Simulation summary

PBE0-D3(BJ) predicts that gaseous [BeBr2]2 has a shortest Be-Br bond length (center to ligand) of 1.976 Å, a maximum Be-Br distance between the central atom and its ligands of 2.148 Å, an IAO partial charge of the central Be atom of 1.43 e, a net atomic charge of the central beryllium atom by Bader partitioning of 1.67 e and a d(M···M), M = central atom of 2.681 Å.